DFT results

Q: What does PBEsol give for neutral Se_Sn (next to 4 Se) in tetragonal ZrSnSe2S2 [P-4] (24-atom cell, chemical potentials of the pure elements)?
A: The formation energy is 2.09 eV.